Calculated properties

monoclinic PdSe2O5 in C2/c by HSE06 hybrid DFT => calculated bandgap energy 2.9 eV